r2SCAN+rVV10 shifted to the HSE06 gap run on Li2AgLaBr6 (R3) finished: direct optical absorption onset E_onset at 1 μm⁻¹ = 4.80 eV, calculated absorption edge offset above E_g = 0.24 eV, direct optical absorption onset E_onset at 10 μm⁻¹ = 4.93 eV, α at 589 nm (direct transitions only) = 0.00 per μm, limiting efficiency of a 0.5-micrometre-thick solar cell based on the direct absorption spectrum = 0.0 %
r2SCAN+U run on rhombohedral K4MnF6 (R-3c) finished: volume = 17.0 Å^3/atom